Simulation summary

compound  space group  system  theory  remark  formation energy [eV per atom]
Bi₆Se₄S₂Te₃  P1̄  -  r2SCAN+D3(BJ)  -  -0.35
Fe-Pt-Pd compound Fe₅Pt₄Pd  P4/mmm  -  PET-OMat-S (machine-learned potential)  -  -0.20
ZrTi₆SnSi₃ (zirconium titanium tin silicide)  R3m  -  OFR2  -  -0.59
zirconium tungstate (ZrW₂O₈)  P3̄m1  -  rev-vdW-DF2  -  -2.59
Re-Pt-Fe compound RePtFe₂  C2/m  -  hybrid DFT (HSE06)  not the ground state; doubtful: it includes the strain energy of another functional's geometry  0.24
Fr₃Cu₂AgSb₂ (francium copper silver antimonide)  C2/m  -  DFT (r2SCAN)  -  -0.29
Ba₅V₅O₁₄ (barium vanadium oxide)  P3̄m1  -  DFT (PBEsol)  doubtful  -2.76
trigonal InNa₃Cl₆  -  -  r2SCAN+D4  -  -1.87
Sr₂Au₂Ge₃ (strontium gold germanide)  Cmcm  -  r2SCAN+SOC  doubtful: it includes the strain energy of another functional's geometry  -0.60
Mg6Cd2Zn4Te9S3  Pm  -  TM  doubtful: it includes the strain energy of another functional's geometry  -0.63
Sc₂Rh₄Pt₂B (scandium rhodium platinum boride)  I4/mmm  -  DFT (PBEsol)  -  -0.89
HgGeSb₂  I4̄2d  -  DFT (PBEsol)  -  0.10
Sr-Ca-Ga compound SrCa₂Ga₂  P4/mbm  -  hybrid DFT (HSE06)  doubtful: it includes the strain energy of another functional's geometry  -0.31
sodium hexafluoroscandate (Na₃ScF₆)  P2₁/c  -  DFT (LDA)  doubtful: it includes the strain energy of another functional's geometry  -3.45
K₄Ag₃AuC₈ (potassium silver gold carbide)  Fmmm  -  r2SCAN+D3(BJ)  doubtful: it includes the strain energy of another functional's geometry  0.32
Y-Ga-Al compound YGa₅Al  P4/mmm  -  DFT (PBEsol)  -  -0.27
Au3Cu2Zn3  P-62m  -  DFT (PBEsol)  -  -0.14
Ti-Ni-Ag-Al compound Ti₄Ni₃Ag₅Al₄  P4̄3m  -  DFT (r2SCAN)  -  -0.23
CaTaIr  P4/nmm  -  hybrid DFT (HSE06)  doubtful: it includes the strain energy of another functional's geometry  -0.51
Ni-Ag-Al compound NiAgAl₂  P4/mmm  -  TM  doubtful: it includes the strain energy of another functional's geometry  -0.34
Co₇RhZn₄B₄ (cobalt rhodium zinc boride)  P1  -  DFT (PBEsol)  -  -0.22
Pb₂SnSr₃Ba₃Ge₃  C2  -  r2SCAN+rVV10+SOC  doubtful: it includes the strain energy of another functional's geometry  -0.74
Mn-Pd-Cu compound MnPd₄Cu₄  I4/mmm  -  DFT (PBEsol)  -  -0.11
La-Pd-Zn-Sn compound La₄Pd₄ZnSn₃  Pm  -  PET-MAD-S 1.6 (machine-learned potential)  -  -0.91
TaNi5  Cmmm  -  PET-OMat-S (machine-learned potential)  -  -0.24
FeRhSe₂ (iron rhodium selenide)  P4̄m2  -  HSE06+D3(BJ)  doubtful: it includes the strain energy of another functional's geometry  0.14
D022 Ni₃W  -  -  DFT (PBEsol)  -  -0.11
Na₂AgCl₃ (sodium silver chloride)  Immm  -  PET-MAD-S 1.6 (machine-learned potential)  -  -1.62
ZrHf₃SeTe₇  Cm  two-dimensional crystal, layer number N = 1  SevenNet-0 (machine-learned potential)  doubtful: it includes the strain energy of another functional's geometry  -0.91
Cd₂Pb₆TeSSe₆  I4mm  -  PET-OMAD-S (machine-learned potential)  -  -0.46
Ga₅N₃As₂  C2  -  hybrid DFT (HSE06)  -  -0.28
Nb3MoAl4  I4mm  -  DFT (PBEsol)  -  -0.17